compound; space group; case; theory; result
Sc4In3N7; I4/mmm, No. 139; P = 6 GPa; PET-OMAD-S (machine-learned potential); mean atomic volume 11.4 A^3/atom
InMnVCl6; P312, No. 149; -; PBEsol+DMFT; computed bandgap energy 0.76 eV